DFT results

With hybrid DFT (HSE06), we obtain for EuMgZnN$_2$ (P3m1) a calculated direct band gap of 0.52 eV.

Calculations on Rb$_2$ThUN$_4$ (P2/m) with DFT (r2SCAN) yield a V/N of 19.1 Å^3/atom.

Calculations on In3GeO6 (Cmc21) with DFT (r2SCAN) yield an In 5s partial density of states at the Fermi level per eV per In atom of 0.10, an In 5p partial density of states at the Fermi level per eV per In atom of 0.054, a Ge 4s partial density of states at the Fermi level per eV per Ge atom of 0.038, a Ge 4p partial density of states at the Fermi level per eV per Ge atom of 0.025 and an O 2p partial density of states at the Fermi level per eV per O atom of 0.049.

Calculations on LaRh$_2$In (P6$_3$/mmc) with DFT (r2SCAN) yield a volume-normalised absorption cross-section of a small spherical particle in water over 400–700 nm of 17 μm²/μm³ and a volume-normalised absorption cross-section of a small spherical particle in water over 700–1350 nm of 5.1 μm²/μm³.

With r²SCAN+rVV10, we obtain for K2Bi8S13 (C2/m) a K 3p PDOS per atom integrated over occupied states of 6.0, an occupied K 3p band center relative to the valence band maximum of -13.12 eV, a Bi 6s PDOS per atom integrated over occupied states of 2.0, an occupied Bi 6s band center relative to the valence band maximum of -9.79 eV, a Bi 6p PDOS per atom integrated over occupied states of 2.2 and a S 3p PDOS per atom integrated over occupied states of 4.7.

With DFT (r2SCAN), we obtain for Pr$_3$Al$_4$AmO$_{12}$ (C2) a total magnetic moment μ$_{tot}$ excluding 4f electrons of 6 μB per formula unit and a non-4f contribution to the magnetisation of 0.33 T.

With hybrid DFT (HSE06), we obtain for BaMg2CrH8 (P-3m1) a calculated electronic band gap of 1.24 eV.

Calculations on HgGaF$_6$ (P-1) with DFT (r2SCAN) yield an effective DOS N$_v$ (T = 300 K) of 7.1e+20 per cm³, a spacing between the uppermost valence band and the next one of like spin of 0.10 eV and an absolute energy difference between the majority- and minority-spin VBMs of 0.02 eV.

Calculations on Ni$_5$InTe (P4/mmm) with DFT (r2SCAN) yield a resistivity × MFP, worst axis of 15.7 ×10⁻¹⁶ Ω m².

Calculations on Ta2Nb10Sn3As (Pmmm) with DFT (r2SCAN) yield a shear modulus G of 54.9 GPa, an E-modulus of 149 GPa, a Poisson ratio (ν) of 0.36, a mass density of 9.82 g/cm3, a bulk modulus of 177 GPa and an A$_U$ of 0.33.

With DFT (r2SCAN), we obtain for SrLa$_5$Zn$_6$ (Cmmm) a shortest La–Zn distance of 3.20 angstrom and a shortest Sr–Zn distance of 3.32 angstrom.

Calculations on La6IrAg5 (Cmmm) with DFT (r2SCAN) yield a plasma frequency of 3.46 eV, a square root of the mean-square Fermi velocity of 3.75 ×10⁵ m/s, an electrical resistivity times electron MFP of 16.5 ×10⁻¹⁶ Ω m², a lowest Drude plasma frequency of 2.92 eV, a maximum plasma frequency of 3.83 eV and a resistivity scaling figure of merit ρλ for the best axis of 13.9 ×10⁻¹⁶ Ω m².

With DFT (r2SCAN), we obtain for Sr$_3$ZnRu$_2$O$_9$ (P2$_1$/c) a hole mass along the b-axis of 3.4 m₀, a m$_h$* along c of 4.2 m₀ and an effective mass of holes in the a direction of 14 m₀.

Calculations on Nb$_6$SnSb (Amm2) with DFT (r2SCAN) yield a C$_{11}$ of 282 GPa, a C$_{12}$ of 153 GPa, a C$_{13}$ of 78.5 GPa, a C$_{22}$ of 212 GPa, a C$_{23}$ of 127 GPa and a C$_{33}$ of 261 GPa.

Calculations on kuznetsovite (Hg$_3$(AsO$_4$)Cl) with DFT (r2SCAN) yield a r2SCAN band gap before spin-orbit correction of 2.61 eV.

With hybrid DFT (HSE06), we obtain for Cs2AcF6 (P-62m) a calculated electronic band gap of 0.00 eV.